{"formula": "SrAuSb", "sg": "P63/mmc", "xc": "r2SCAN+rVV10", "abs(CQ) for Sb [MHz]": 302, "maximum antimony nuclear quadrupole resonance (NQR) frequency [MHz]": 90.7}
{"formula": "CaMgAg₄In₂", "sg": "R3̄m, #166", "xc": "r2SCAN", "abs(CQ) for Mg [MHz]": 0.326, "maximum magnesium nuclear quadrupole resonance (NQR) frequency [MHz]": 0.098, "principal component of the electric field gradient at the indium site [×10²¹ V/m²]": 3.16, "In-site field-gradient asymmetry parameter": 0.00, "abs(CQ) for In [MHz]": 58.9, "maximum indium nuclear quadrupole resonance (NQR) frequency [MHz]": 9.82}